Calculated properties

Calculations on La3Ge4Si2 [C2/m] with r2SCAN yield a hyperbolic window width of 0.00 eV and an absorptive part ε2 of the interband dielectric function averaged from 800 to 2500 nm of 36.
With r2SCAN, we obtain for Y3Ni3Ge [C2/m, No. 12] a hyperbolic window width of 0.00 eV and an absorptive part ε2 of the interband dielectric function averaged from 800 to 2500 nm of 39.
With r2SCAN+rVV10, we obtain for Bi2Cu2ScO4Se2 [I4/mmm, No. 139] a hyperbolic window width of 0.43 eV and an absorptive part ε2 of the interband dielectric function averaged from 800 to 2500 nm of 5.4.
Calculations on Cu3In [Pmmn, No. 59] with r2SCAN yield a hyperbolic window width of 0.00 eV and an absorptive part ε2 of the interband dielectric function averaged from 800 to 2500 nm of 17.
With r2SCAN, we obtain for SrPt2ZnSi2 [P-3m1, No. 164] a hyperbolic window width of 1.83 eV and an absorptive part ε2 of the interband dielectric function averaged from 800 to 2500 nm of 17.
Calculations on Sr2Pd4Sn3As [P-4m2, No. 115] with r2SCAN yield a hyperbolic window width of 0.00 eV and an absorptive part ε2 of the interband dielectric function averaged from 800 to 2500 nm of 39.
Calculations on Sc5Se6 [C2/m, No. 12] with r2SCAN yield a hyperbolic window width of 0.00 eV and an absorptive part ε2 of the interband dielectric function averaged from 800 to 2500 nm of 8.7.
Calculations on Ba3ScTa2O9 [P-3m1, No. 164] with r2SCAN yield a hyperbolic window width of 0.00 eV and an absorptive part ε2 of the interband dielectric function averaged from 800 to 2500 nm of 0.17.